DFT results

step BF* + H* → HF* + B* on the (0001) facet of Ru / optB88-vdW//rev-vdW-DF2 (remark: not checked against measurements) / reaction energy with each species adsorbed separately 2.11 eV
bond-breaking step that turns adsorbed CH3NH2 into adsorbed CH2NH2 plus hydrogen adatom on N/Ti-terminated TiN(100) / r2SCAN+rVV10//rev-vdW-DF2 (remark: the same calculation in rev-vdW-DF2 missed its lab check) / energy barrier for the surface reaction from the adsorbed initial state 1.56 eV / transition-state energy referenced to the vapor-phase reactant 0.45 eV
NH2 on a Si(100)-(2×1) slab whose dimer atoms each carry one Cl, coverage 0.85 × 10¹⁴ cm⁻², molecular state / r2SCAN+rVV10 (remark: at best metastable, as a reacted form is lower in r2SCAN+rVV10; a bond of the surface opens) / surface distortion energy 2.62 eV / E_def(adsorbate) 0.02 eV / interaction energy between the deformed adsorbate and the deformed surface -4.38 eV / nonlocal dispersion contribution to the adsorption energy -0.18 eV / zero-point energy change upon adsorption (ΔZPE) 0.20 eV / highest harmonic wavenumber of the adsorbate 3546 cm^-1
an adatom of Bi on free-standing monolayer 1T-HfSe2 / rev-vdW-DF2 (remark: such values missed their lab check) / charge-state transition level (2+/1+) referenced to the VBM -0.04 eV / charge-state transition level (2+/1+) under the CBM 0.61 eV / defect level ε(+2/+1) with respect to the vacuum level -5.74 eV / charge-state transition level (1+/0) referenced to the VBM 0.18 eV / donor ionization energy (1+/0) 0.38 eV / defect level ε(+1/0) with respect to the vacuum level -5.51 eV